Calculated properties

| formula | space group | theory | result |
|---|---|---|---|
| NiCu$_3$Mg$_2$ | P$\bar{3}$m1, no. 164 | DFT (PBEsol) | bulk elastic modulus 97 GPa |
| Sc$_2$As | P$\bar{6}$2m, no. 189 | DFT (PBEsol) | cell volume per atom 19.3 A^3/atom |